Computed values

With DFT-PBE, we obtain for the NiCu₄(101̄1) surface (R3̄m) (4.3-Å-thick slab) an average DOS within approximately ±0.2 eV of the Fermi level of 0.593 states/eV per atom. Calculations on the MnP-type zirconium monotelluride(100) surface (14.8-Å-thick slab) with DFT-PBE yield an average DOS within approximately ±0.2 eV of the Fermi level of 0.787 states/eV per atom. Calculations on the WVO₄(010) surface (Cmmm) (13.7-Å-thick slab) with DFT-PBE yield an average DOS within approximately ±0.2 eV of the Fermi level of 0.480 states/eV per atom, a near-EF spin polarization of 49.12 % and a largest local magnetic moment (spin contribution) of 1.755 Bohr magnetons. Calculations on the (010) surface of CrVP2 (Imm2) (7.9 Å film) with DFT-PBE (remark: doubtful) yield an average DOS within approximately ±0.2 eV of the Fermi level of 0.995 states/eV per atom. With WC, we obtain for the (001) surface of Pt (Fm-3m) (17.9 Å film) an average DOS within approximately ±0.2 eV of the Fermi level of 1.931 states/eV per atom. With DFT-PBE, we obtain for the Sn₂Ge₃(100) surface (C2/m) (H-passivated thin film, t = 18.7 Å) (remark: doubtful) an average DOS within approximately ±0.2 eV of the Fermi level of 0.029 states/eV per atom. With DFT-r2SCAN, we obtain for Sc₃RuC₄ (Immm) an average DOS within approximately ±0.2 eV of the Fermi level of 0.322 states/eV per atom. Calculations on a (001)-oriented film of potassium (K) (approx. thickness 8 Å, Li instead of the outermost K) with DFT-PBEsol (remark: doubtful) yield an average DOS within approximately ±0.2 eV of the Fermi level of 0.923 states/eV per atom. With DFT-PBE, we obtain for a (010) film of TaW (about 12 Å thick ({110} on the underlying cubic axes)) an average DOS within approximately ±0.2 eV of the Fermi level of 0.839 states/eV per atom. Calculations on the WMo(001) surface (Imma) (13.5-Å-thick slab) with DFT (LDA) (remark: doubtful) yield an average DOS within approximately ±0.2 eV of the Fermi level of 0.697 states/eV per atom. Calculations on the β-cobalt aluminide(110) surface (18.1-Å-thick slab) with DFT (LDA) yield an average DOS within approximately ±0.2 eV of the Fermi level of 0.507 states/eV per atom. With optB88-vdW, we obtain for TiVSi₄ (Amm2) an average DOS within approximately ±0.2 eV of the Fermi level of 0.484 states/eV per atom. Calculations on the PdSn₄(001) surface (Ccce) (12.8-Å-thick slab) with DFT-r2SCAN yield an average DOS within approximately ±0.2 eV of the Fermi level of 0.427 states/eV per atom. With WC, we obtain for the CsCl-type GaCo(110) surface (12.2-Å-thick slab) an average DOS within approximately ±0.2 eV of the Fermi level of 0.602 states/eV per atom. With vdW-DF-cx, we obtain for the FeB-type titanium monosilicide(100) surface (Pnma) (13.1-Å-thick slab) an average DOS within approximately ±0.2 eV of the Fermi level of 0.543 states/eV per atom. With r²SCAN+D3(BJ), we obtain for a two-dimensional structure of β-molybdenum ditelluride (1L nanosheet) (remark: doubtful: the average over energy may be far from the value at the Fermi level itself, and can even change the other way) an average DOS within approximately ±0.2 eV of the Fermi level of 0.175 states/eV per atom. Calculations on the (010) surface of CrAlB3 (Cm) (5.9 Å film) with DFT-PBEsol (remark: doubtful) yield an average DOS within approximately ±0.2 eV of the Fermi level of 0.458 states/eV per atom. Calculations on the PdNiGe(100) surface (P4/nmm) (9.1-Å-thick slab) with DFT-PBE yield an average DOS within approximately ±0.2 eV of the Fermi level of 0.352 states/eV per atom. With DFT-r2SCAN, we obtain for the LaNiBN(100) surface (P4/nmm) (3.8-Å-thick slab) an average DOS within approximately ±0.2 eV of the Fermi level of 0.552 states/eV per atom. With DFT-PBEsol, we obtain for Ru2NiAl3 (Cmmm) (remark: doubtful) an average DOS within approximately ±0.2 eV of the Fermi level of 0.264 states/eV per atom. Calculations on La₂PtAu (Amm2) with DFT-PBEsol yield an average DOS within approximately ±0.2 eV of the Fermi level of 0.816 states/eV per atom and a mean Fermi speed of 4.646 10⁵ m/s. With DFT-PBEsol, we obtain for CuIn₂ (C2/m) an average DOS within approximately ±0.2 eV of the Fermi level of 0.332 states/eV per atom and a mean Fermi speed of 10.69 10⁵ m/s. With DFT-PBEsol, we obtain for the TiNiSi₂(100) surface (Pmn2₁) (5.7-Å-thick slab) an average DOS within approximately ±0.2 eV of the Fermi level of 0.749 states/eV per atom. With DFT-PBE, we obtain for the CoCu₃Al₂(112̄0) surface (R3̄m) (5.8-Å-thick slab) an average DOS within approximately ±0.2 eV of the Fermi level of 0.672 states/eV per atom and a largest local magnetic moment (spin contribution) of 1.244 Bohr magnetons. With DFT (LDA), we obtain for PdMg₃ (Pm3̄m) an average DOS within approximately ±0.2 eV of the Fermi level of 0.316 states/eV per atom. With DFT-PBEsol, we obtain for the CoAl₂(001) surface (I4/mmm) (8.3-Å-thick slab) an average DOS within approximately ±0.2 eV of the Fermi level of 1.095 states/eV per atom. Calculations on a two-dimensional structure of ZrSeTe (P3m1) (3 monolayers) with PBE+D3(BJ) yield an average DOS within approximately ±0.2 eV of the Fermi level of 0.251 states/eV per atom. With DFT-PBEsol, we obtain for a (001)-oriented film of manganese(II) oxide (MnO) (roughly 11 angstroms thick) (remark: not the ground state) an average DOS within approximately ±0.2 eV of the Fermi level of 0.330 states/eV per atom, a near-EF spin polarization of 37.92 % and a largest local magnetic moment (spin contribution) of 4.573 Bohr magnetons. With DFT-PBEsol, we obtain for the (100) surface of Ta5Nb (P2/m) (11.4 Å film) an average DOS within approximately ±0.2 eV of the Fermi level of 1.110 states/eV per atom. Calculations on the ThRhSi₃(100) surface (I4mm) (6.4-Å-thick slab) with DFT-PBEsol yield an average DOS within approximately ±0.2 eV of the Fermi level of 0.564 states/eV per atom. With AM05, we obtain for the Ni₃Al₄(001) surface (C2/m) (9.1-Å-thick slab) (remark: doubtful) an average DOS within approximately ±0.2 eV of the Fermi level of 0.559 states/eV per atom. Calculations on the (010) surface of Zr3TiN2 (Amm2) (15.4 Å film) with DFT-PBE yield an average DOS within approximately ±0.2 eV of the Fermi level of 0.779 states/eV per atom.